DFT results

Calculations on ordered Sn₀.₅Ge₀.₅Se (No. 26) with DD-r2SCANH with spin-orbit coupling yield a calculated band gap of 1.15 eV.